[optB88-vdW//r²SCAN+rVV10] amorphous HfO₂ with 6.7 OH/nm², reaction O-H* + HfCl4 → O-HfCl3* + HCl at a full inhibitor layer of butyl(dimethylamino)dimethylsilane (bound by SiMe2(nBu)(NMe2) + H* → SiC6H15* + C2H7N; 2.5 per nm²), surface cell area 1.19 nm² (remark: not checked against measurements; one patch of a glass that a learned potential made; other bonds change too): ΔEr for forming the adsorbed products from the non-interacting reactants = 0.25 eV
[transition-state theory on rev-vdW-DF2//r²SCAN+rVV10] bare Ru(0001), bis(hexafluoroacetylacetonato)copper adsorbed on a full inhibitor layer of aniline (bound by aniline → C6H6N* + ½ H2; 1.9 per nm²), 1.57 nm² cell (remark: not checked against measurements; with estimated vibrations): Arrhenius Ea for molecular desorption at 250 °C = 2.16 eV, log10 k_des (k_des in s⁻¹) for desorption of the intact molecule at 150 °C = -4.4, log10 k_des (k_des in s⁻¹) for desorption of the intact molecule at 250 °C = 0.6, log10 k_des (k_des in s⁻¹) for desorption of the intact molecule at 350 °C = 3.9
[r²SCAN+rVV10] W(110) (clean surface), inhibitor layer of (dimethylamino)dimethyl(3,3,3-trifluoropropyl)silane (bound by SiMe2(C2H4CF3)(NMe2) → SiC6H13NF3* + CH3*), grafting density 0.7 molecules/nm², 1.48 nm² simulation cell (remark: this form may be reached only by further steps): work function = 4.04 eV
[r²SCAN+rVV10] Cu(111) (clean surface), (1-ethyl-1,4-cyclohexadiene)(ethylbenzene)ruthenium adsorbed on a full inhibitor layer of acetylacetone (enol) (bound by Hacac → C5H7O2* + ½ H2; 2.7 per nm²), less one molecule per cell,, surface cell area 1.48 nm² (remark: not checked against measurements; the inhibitors move aside, over an unknown barrier): energy change on adsorption of the intact molecule (negative if bound) = -1.20 eV
[transition-state theory on optB88-vdW//r²SCAN+rVV10] bare TiN(100), Mo(CO)6 adsorbed on a full inhibitor layer of HCOOH (bound by HCOOH → CHO2* + ½ H2; 5.6 per nm²), 1.78 nm² cell, gas at 10 Pa (remark: not checked against measurements; its electronic state is in doubt; with estimated vibrations): log10 of the fractional coverage of physisorbed or chemisorbed intact molecules in equilibrium with the gas at 250 °C, not counting reactions = -9.3
[r²SCAN+rVV10] (110)-oriented silicon terminated with one hydrogen per topmost surface atom, reaction Si-H* + HfCp(NMe2)3 → Si-Hf(C5H5)(NMe2)2* + HNMe2 (HfCp(NMe2)3 = (cyclopentadienyl)tris(dimethylamido)hafnium), surface cell area 1.25 nm² (remark: not checked against measurements): reaction energy from the separated reactants to the separated products = 0.19 eV
[r²SCAN+rVV10] amorphous SiO₂ with 4.1 OH/nm², reaction O-[C3H9Si]* + Y(MeCp)3 → O-Y(MeCp)2* + [C3H9Si]MeCp (Y(MeCp)3 = tris(methylcyclopentadienyl)yttrium) at a full inhibitor layer of (dimethylamino)trimethylsilane (bound by SiMe3(NMe2) + H* → SiC3H9* + C2H7N; 2.8 per nm²), surface cell area 1.45 nm² (remark: not checked against measurements; one patch of a glass that a learned potential made; the slab has a lower form): reaction energy from the separated reactants to the separated products = 0.83 eV
[transition-state theory on r²SCAN+rVV10 (no better than guessing on published processes)] clean (100) face of TiN versus amorphous Si₃N₄ carrying 4.3 NH₂ and 4.3 NH groups per square nanometer, initial uptake of bis(N,N'-diisopropylacetamidinato)manganese with no inhibitor, under 10 Pa of precursor (remark: this method missed its lab check on sticking probabilities; first steps on ideal surfaces, not a film's selectivity; one patch of a glass that a learned potential made; the limits are for a further step that takes 1 s or no time; the slab has a lower form; this approach missed its lab check on selectivity; uptake on Si3N4 may be too high; uptake on TiN(100) may be too high): lower bound on log10 of the TiN(100):Si₃N₄ uptake-rate ratio at 350 °C = -0.6, upper bound of the log10 uptake-rate ratio of TiN(100) to Si₃N₄ at 350 °C = 1.4
[transition-state theory on rev-vdW-DF2//r²SCAN+rVV10] Mo(110) (clean surface), reaction [C6H13S]* + MoO2Cl2 → Cl* + [C6H13S]MoO2Cl* at a full inhibitor layer of hexanethiol (bound by HexSH → C6H13S* + ½ H2; 5.9 per nm²), A = 1.54 nm², P = 10 Pa (remark: not checked against measurements; from a constrained structure, not a true saddle; other bonds change too; the top may be a constrained point on the way into the layer; with estimated vibrations): log10(r_net / s⁻¹) per site at 250 °C, competing reactions neglected = -21.5, log10(r_net / s⁻¹) per site at 400 °C, competing reactions neglected = -16.8, log10(r_net / s⁻¹) per site at 550 °C, competing reactions neglected = -13.8